First-principles data

stannite-type copper zinc silicon selenide by r2SCAN+rVV10 (remark: doubtful: it includes the strain energy of another functional's geometry) => heat of formation -0.47 eV per atom
Mo$_{2}$Si$_{8}$TiW [P4/mmm] by DFT-PBEsol => heat of formation -0.55 eV per atom
CdMgO$_{4}$Zn$_{2}$ [Pmm2] by DFT-HSE06 (remark: doubtful: it includes the strain energy of another functional's geometry) => heat of formation -1.70 eV per atom
Cu$_{3}$La$_{6}$Ni [Amm2] by DFT-r2SCAN => heat of formation -0.10 eV per atom
Ag$_{3}$La$_{2}$Sc [P4/mmm] by DFT-PBEsol => heat of formation -0.24 eV per atom
Pd$_{6}$Pt$_{2}$Zr [Immm] by DFT-r2SCAN => heat of formation -0.48 eV per atom
Ge$_{3}$Hf$_{3}$N$_{8}$ [R-3m] by mBEEF => heat of formation -0.76 eV per atom
KMgP [P4/nmm] by SCAN+rVV10 => heat of formation -0.81 eV per atom